HSE06 (relaxed in HSE06) run on interstitial fluorine in amorphous indium gallium zinc oxide (In:Ga:Zn = 4:1:1), site where it relaxes to a fluoride ion in the -1 charge state, F coordinated to two In (2.15, 2.16 Å) and one Zn (2.48 Å), Fermi level at the CBM, referenced to ½F2 (remark: a learned potential made the glass; not checked against measurements; one site in one model; includes a lasting rearrangement of the glass) finished: defect formation energy E^f[X^q] for q = -1 = -3.14 eV